Cu₃CsS₂ (P-3m1, no. 164), neutral vacant S site (Va_S), supercell of 36 atoms
functional: DFT-r2SCAN
average outward breathing displacement of the defect's nearest neighbours: 0.001 Å
maximum atomic displacement in the host lattice: 0.253 Å

PdKCsH₄ (I-4m2, no. 119), Ba atom occupying a Cs lattice site (Ba_Cs), 1 out of 4
functional: rVV10
ΔE_sub: -0.82 eV

(100)-oriented Ir₂FeW surface (I4/mmm, no. 139), film 5.7 angstroms in thickness
functional: DFT-r2SCAN
DOS near E_F (about ±0.2 eV): 1.027 states/eV per atom
spin polarization ratio near the Fermi energy: 0.40 %
largest on-site spin moment: 3.140 μ_B

(110)-oriented Mn₂TiSb surface (Fm-3m, no. 225), film 6.4 angstroms in thickness
functional: vdW-DF2
remark: doubtful: it includes the strain energy of another functional's geometry
surface energy γ: 0.96 J/m²